Σ57 (774)[1-10] symmetric tilt grain boundary in bcc Ta by DFT (r2SCAN) → shortest Ta–Ta interatomic distance 2.52 angstrom